DFT results

PW91 gives the (111) surface of Au3Cd (Pm-3m) (7.3 Å film) a work function of 4.84 eV.